First-principles data

r2SCAN+rVV10 gives intermetallic Lu<sub>2</sub>Ni<sub>2</sub>Al (Immm, No. 71) a net magnetic moment μ of 0.00 μB per atom.
r2SCAN+rVV10 predicts that Al<sub>7</sub>Ga<sub>8</sub>CdAg<sub>16</sub>Te<sub>32</sub> (I-4, No. 82) has a net magnetic moment μ of 0.00 μB per atom.
r2SCAN predicts that 6H-MnSrO<sub>3</sub> has a net magnetic moment μ of 0.00 μB per atom.
r2SCAN+rVV10 gives the magnesium mercury selenide Mg<sub>3</sub>HgSe<sub>4</sub> (P-43m, No. 215) a net magnetic moment μ of 0.00 μB per atom.
r2SCAN gives the zirconium osmium arsenide ZrOsAs (Pnma, No. 62) a net magnetic moment μ of 0.00 μB per atom.
r2SCAN+rVV10 gives CuNiCoS4 (Imma) a net magnetic moment μ of 0.00 μB per atom.
r2SCAN+rVV10 predicts that rorisite (CaClF) has a net magnetic moment μ of 0.00 μB per atom.
r2SCAN gives intermetallic HfCu<sub>2</sub> (I4/mmm, No. 139) a net magnetic moment μ of 0.00 μB per atom.
r2SCAN+rVV10 predicts that K2PdF5 (Cmcm) has a net magnetic moment μ of 0.00 μB per atom.
PBEsol predicts that the magnesium zirconium nitride MgZr<sub>5</sub>N<sub>6</sub> (C2/m, No. 12) has a net magnetic moment μ of 0.00 μB per atom.
r2SCAN predicts that Cu<sub>3</sub>PO<sub>4</sub> (P-3m1, No. 164) has a net magnetic moment μ of 0.00 μB per atom.
r2SCAN predicts that the scandium titanium silicide Sc<sub>2</sub>Ti<sub>3</sub>Si<sub>4</sub> (P2<sub>1</sub>/c, No. 14) has a net magnetic moment μ of 0.00 μB per atom.
r2SCANh predicts that Bi8Ge5SiO24 (I-4) has a net magnetic moment μ of 0.00 μB per atom.
r2SCAN+rVV10 gives the bismuth indium sulfide BiIn<sub>3</sub>S<sub>2</sub> (I4/mmm, No. 139) a net magnetic moment μ of 0.00 μB per atom.
r2SCAN predicts that the terbium phosphide TbP (Fm-3m, No. 225) (remark: 4f moments left out) has a net magnetic moment μ of 0.00 μB per atom.
r2SCAN gives AgZn3InS5 (P1) a net magnetic moment μ of 0.00 μB per atom.